Task: estimate the r2SCAN+rVV10 result for P63/mmc K3Sb(10-10) on P63/mmc MoTe2(0001), fit 2.
Answer: separation work 0.286 J m⁻², shortest distance across the interface 3.36 Å and interface dipole potential step ΔV -1.87 eV

Q: What does r2SCAN+rVV10 give for Imm2 Cu2SnTe3(010) on F-43m LuNiSb(110) (remark: this method failed a lab check: work of separation)?
A: The separation work is 1.76 J m⁻².

Task: estimate the r2SCAN+rVV10 result for P-3m1 ZrTe2(0001) on I4/mmm MoSi2(110).
Answer: separation work 0.908 J m⁻², shortest distance across the interface 2.74 Å and interfacial contact potential 0.807 eV

Q: What does r2SCAN+rVV10 give for tetragonal Ca4Sb2O(001) covered by cubic cesium hexachloroplatinate (100)?
A: The separation work is 0.177 J m⁻², the shortest distance across the interface is 3.03 Å and the interface dipole potential step ΔV is -0.475 eV.

Task: estimate the r2SCAN+rVV10 result for cubic calcium selenide (100) covered by cubic calcium oxide (100).
Answer: separation work 0.467 J m⁻², shortest distance across the interface 2.41 Å and interface dipole potential step ΔV -0.859 eV

Task: estimate the r2SCAN+rVV10 result for orthorhombic iron diphosphide (101) covered by tetragonal AlInP2(001) [zincblende (100)].
Answer: separation work 1.53 J m⁻², shortest distance across the interface 2.29 Å and interface dipole potential step ΔV -1.08 eV

Q: What does r2SCAN+rVV10 give for cubic lead selenide (100) covered by tetragonal AlGaAs2(100) [zincblende (110)]?
A: The separation work is 0.501 J m⁻², the shortest distance across the interface is 2.43 Å and the interface dipole potential step ΔV is 1.11 eV.

Q: What does r2SCAN+rVV10 give for Fm-3m PbF2(111) on P63/mmc MoS2(0001)?
A: The separation work is 0.301 J m⁻², the shortest distance across the interface is 3.04 Å and the interface dipole potential step ΔV is 0.185 eV.

Task: estimate the r2SCAN+rVV10 result for hexagonal molybdenum diselenide (0001) covered by hexagonal copper aluminum oxide (10-10).
Answer: separation work 0.403 J m⁻², shortest distance across the interface 3.09 Å and interface dipole potential step ΔV -0.112 eV

Q: What does r2SCAN+rVV10 give for hexagonal ruthenium(0001) covered by monoclinic molybdenum dioxide (10-1), fit 2?
A: The separation work is 2.53 J m⁻², the shortest distance across the interface is 1.99 Å and the interfacial contact potential is 1.10 eV.

Q: What does r2SCAN+rVV10 give for tetragonal PrSF(001) covered by cubic indium phosphide (110)?
A: The separation work is 0.741 J m⁻², the shortest distance across the interface is 2.66 Å and the interface dipole potential step ΔV is 0.315 eV.

Q: What does r2SCAN+rVV10 give for tetragonal tin dioxide (100) covered by cubic beryllium sulfide (100), fit 2?
A: The separation work is 2.06 J m⁻², the shortest distance across the interface is 1.58 Å and the interface dipole potential step ΔV is 1.74 eV.

Task: estimate the r2SCAN+rVV10 result for I41/a ZrGeO4(112) on Fm-3m PbTe(110).
Answer: separation work 0.765 J m⁻², shortest distance across the interface 2.38 Å and interface dipole potential step ΔV 0.522 eV

Task: estimate the r2SCAN+rVV10 result for hexagonal ruthenium(10-11) covered by trigonal Ti6O(10-11).
Answer: separation work 5.84 J m⁻², shortest distance across the interface 2.31 Å and interfacial contact potential -1.51 eV

Q: What does r2SCAN+rVV10 give for F-43m InP(111)A on R-3m Bi2Te2Se(0001), fit 2?
A: The separation work is 0.389 J m⁻², the shortest distance across the interface is 3.15 Å and the interface dipole potential step ΔV is 0.305 eV.

Task: estimate the r2SCAN+rVV10 result for cubic ceria(110) covered by tetragonal zinc germanium phosphide (110).
Answer: separation work 1.40 J m⁻², shortest distance across the interface 1.82 Å and interface dipole potential step ΔV 2.19 eV